{"compound": "VCr₃", "space_group": "Fm-3m", "method": "PBEsol", "remark": "doubtful", "energy of mixing from V and Cr in the Im-3m structure [meV/atom]": -68.67}